Computed values

At the optB88-vdW//rev-vdW-DF2 level, the dissociation of adsorbed H$_2$ into 2 adsorbed H on Al/Ir-terminated IrAl(110) precovered with CH$_3$ at 8.8 per nm² (1.02 nm² surface supercell) (remark: the same calculation in rev-vdW-DF2 missed its lab check on clean surfaces' barriers; the barrier may be too low, as DFT didn't follow the whole path) shows an activation barrier from the adsorbed reactant of 1.45 eV, a reverse activation barrier from the separately adsorbed products of 1.95 eV and an energy of the transition state relative to the gas-phase reactant of 1.37 eV.